Simulation summary

ωB97M-V//ωB97X-D3(BJ) run on gas-phase dissociative ionization e⁻ + ZnMe(dmae) → Zn(dmae) + CH3⁺ + 2 e⁻, dmae: 2-dimethylaminoethoxo (remark: not checked against measurements) finished: 0 K thermochemical limit for the reaction = 12.97 eV